CaLaO2(O2) [Cm] / r2SCAN / cell volume per atom 15 Å³/atom